We ran DFT (PBE) on orthorhombic Ni2CoFeB4 [Pmm2] (+1.5% shear strain between [100] and [010]) and found that its computed band gap is 0.0 eV.

We ran revPBE+SOC on B2 GaCo (+1.6% uniaxial strain along [111]) and found that its computed band gap is 0.0 eV.

When trigonal V3S4Se2 [P-3m1] (on the lattice of Sn3S4Se2) is calculated with r2SCAN meta-GGA, the computed band gap is 0.0 eV.

When rhombohedral ZnMgS2 [R3m] is calculated with PBE0@PBE, the computed band gap is 4.3 eV.

When tetragonal InCo6ScN2 [P4/mmm] (-1% biaxial strain in the (001) plane) is calculated with DFT (PBEsol), the computed band gap is 0.0 eV.

We ran B3LYP on tetragonal Hg4ZnS5 [I-4m2] and found that its computed band gap is 1.0 eV.

We ran DFT (PBEsol) on hexagonal VHI [P6_3/mmc] (at 4 GPa) and found that its computed band gap is 0.0 eV.

We ran revPBE+D3(BJ) on SnSi3O8 [C2] (-3.6% biaxial strain in the (001) plane) and found that its computed band gap is 3.6 eV.